{"formula": "C6H14N2Te10", "sg": "P-1", "xc": "optB86b-vdW", "remark": "doubtful", "directional harmonic mean hole mass ⟨1/mh*⟩⁻¹ [m₀]": 1.219}
{"formula": "Mo2W2Se3Te5", "sg": "Cm", "case": "at 4 GPa", "xc": "rev-vdW-DF2", "directional harmonic mean hole mass ⟨1/mh*⟩⁻¹ [m₀]": 1.261}
{"formula": "MnCs2F6", "sg": "P-3m1", "xc": "DFT-PBEsol", "remark": "doubtful", "directional harmonic mean hole mass ⟨1/mh*⟩⁻¹ [m₀]": 8.907}
{"formula": "NbNa3Se2Te2", "sg": "Fmm2", "xc": "r2SCAN+rVV10+SOC", "directional harmonic mean hole mass ⟨1/mh*⟩⁻¹ [m₀]": 0.498}
{"formula": "CO2-III", "sg": "Cmce", "case": "at 6 GPa", "xc": "LMBJ", "directional harmonic mean hole mass ⟨1/mh*⟩⁻¹ [m₀]": 3.073}
{"formula": "HfSrBaS4", "sg": "Cmmm", "case": "-0.5% biaxial strain in the (001) plane", "xc": "r2SCAN+SOC", "remark": "doubtful", "directional harmonic mean hole mass ⟨1/mh*⟩⁻¹ [m₀]": 0.878}
{"formula": "Pt4Na2SeS5", "sg": "Cm", "xc": "DFT-r2SCAN", "remark": "doubtful: two programs disagree under PBEsol", "directional harmonic mean hole mass ⟨1/mh*⟩⁻¹ [m₀]": 0.962}
{"formula": "C8H2F4O4", "sg": "C2/m", "case": "at 4.5 GPa", "xc": "DFT-r2SCAN", "remark": "doubtful", "directional harmonic mean hole mass ⟨1/mh*⟩⁻¹ [m₀]": 4.151}